First-principles data

1. glassy InGaZnO4, reaction Ga-O + NH3 → Ga-NH2 + H-O of one molecule with one Ga-O bond, at one 1.84 Å bond picked as typical, with the attacked Ga bonded to 4 O, and the leaving O to 2 Ga and 1 Zn at angles of 118° and 122° to the bond: PBE0-D3(BJ) on r2SCAN+rVV10 geometries (remark: barely checked against measurements; a learned potential made the glass; other bonds change too; probably about 0.2 eV too low, to judge by coupled cluster on molecules; the search is unsure in glasses with a metal; the attacked bond doesn't fully break) TS energy (relative to the isolated molecule and bare glass) 2.21 eV
2. regular-density glassy SiO2 (structure created by bond switching), reaction Si-O + H2 → Si-H + H-O of one molecule with one Si-O bond, at one 1.64 Å bond picked for a low product, with the attacked Si bonded to 4 O, and the leaving O to 2 Si at an angle of 143° to the bond: r2SCAN+rVV10 (remark: barely checked against measurements; the glass is a bond-switching model; probably about 0.2 eV too low, to judge by coupled cluster on molecules) TS energy (relative to the isolated molecule and bare glass) 2.08 eV, reaction barrier measured from the molecule's most stable state beside the bond 2.20 eV